| formula | system | method | remark | result |
|---|---|---|---|---|
| InAlP2 (P-4m2) with Cd on 12.5% of the In sites (1.4×10²¹ cm⁻³) | ordered alloy, periodic array of neutral dopants, at the undoped r2SCAN lattice, no spin-orbit coupling | HSE06 on r2SCAN geometries | not checked against measurements | Fermi level below the valence band edge 0.287 eV; Fermi level below the conduction band edge 2.478 eV |
| GaP (F-43m) with Mg on 3.12% of the Ga sites (7.7×10²⁰ cm⁻³) | periodic array of neutral dopants, at the undoped r2SCAN lattice, no spin-orbit coupling | LAK on r2SCAN geometries | not checked against measurements | Fermi level below the valence band edge (undoped host with as many holes in jellium) 0.207 eV |
| heavily doped SiGe (F-43m) with 3.12% substitution of Si by V ([V] = 7.3×10²⁰ cm⁻³) | chemically ordered alloy, periodic neutral impurities, r2SCAN lattice of the undoped host, spin-orbit coupling neglected | TASK on r2SCAN geometries | not checked against measurements | Fermi level below the valence band edge (undoped host with as many holes in rigid bands) 0.329 eV; density of states at the Fermi level (undoped host with as many holes in rigid bands) 3.6e+21 per eV per cm³ |
| Ge (Fd-3m) doped with 1.56 at.% substitutional Cd (6.8×10²⁰ cm⁻³) | periodic neutral impurities, r2SCAN lattice of the undoped host, spin-orbit coupling neglected, conduction band minimum taken at the L point | HSE06 on r2SCAN geometries | not checked against measurements; the band is ill-defined at some k-points; the Fermi level is uncertain | Fermi level below the valence band edge 0.428 eV; Fermi level below the conduction band edge 0.906 eV |